First-principles data

m-hafnia, In_Hf-Sc_Hf associate, charge -1, spin 1/2, about C1 symmetry, nucleus: In with 7 O at 2.10 to 2.40 Å, part of the defect, 2.4 Å from the atom with the most spin
functional: hybrid DFT (HSE06)
remark: a lower, rearranged state exists; the isotropic part lacks core polarization
A(¹¹⁵In) principal value (smallest in magnitude): -138 MHz
principal ¹¹⁵In hyperfine coupling constant of intermediate magnitude: -150 MHz
principal ¹¹⁵In hyperfine coupling constant of largest magnitude: -152 MHz

IGZO (InGaZnO4) (space group P2/m, no. 10), Mg_Zn-W_In associate, Ga and Zn ordered in rows, charge +1, spin 1, on the In site with 6 O at a mean 2.19 Å, about C1 symmetry, nucleus: In with 6 O at 2.15 to 2.23 Å, 3.32 Å from the atom with the most spin
functional: hybrid DFT (HSE06)
remark: sensitive to the k-mesh; the isotropic part lacks core polarization
A(¹¹⁵In) principal value (smallest in magnitude): 236 MHz
principal ¹¹⁵In hyperfine coupling constant of intermediate magnitude: 237 MHz
principal ¹¹⁵In hyperfine coupling constant of largest magnitude: 245 MHz